Calculated properties

1. bare Ti(0001) slab, surface Ti atom (bonded to 9 Ti, and to 2 Cl and W of the adsorbate; 0.3 Å above the adsorbate-free surface's top heavy atom; one of 2 alike) beside the adsorbed product of the step WCl5 → WCl4* + Cl*, coverage 0.84 × 10¹⁴ cm⁻²: r²SCAN+rVV10 (remark: the product may have lower forms) d_min(Ti–Ti) 2.90 Å, longest Ti–Ti bond length 3.10 Å, shortest Ti–Cl bond length to the adsorbate 2.60 Å, length of the longest titanium–chlorine bond to the adsorbed species 2.63 Å, surface–adsorbate Ti–W bond length 3.09 Å